Compound  Symmetry  Case  Theory  Result
Pt3Fe  Pm-3m  on the lattice of Ni3Fe  PBE  density of states within about 0.2 eV of the Fermi energy 1.076 states/eV per atom; spin polarization near the Fermi level -33.48 %; VRH shear modulus G 272.8 GPa; Hill-averaged Young's modulus 735.6 GPa; elastic stiffness coefficient c11 1031 GPa; elastic stiffness coefficient c12 695.8 GPa
monoclinic Al6 As5 Sb1  Cm  -  WC  harmonic mean of the directional hole effective masses 0.274 m_e